Ga3 Mg1 Ni4 (R-3m) / r2SCAN-L / DOS near E_F (about ±0.2 eV) 0.441 states/eV per atom
MgCdZn4O6 (P3), +1.5% biaxial strain in the (0001) plane / HSE06 / theoretical band gap E_g 2.56 eV
Zn2SnSiO6 (R3), on the lattice of Zn2SnGeO6 / GW (G₀W₀@PBE) / theoretical band gap E_g 3.23 eV
ordered Sr0.8Ba0.2O (I4/m) / WC / theoretical band gap E_g 2.49 eV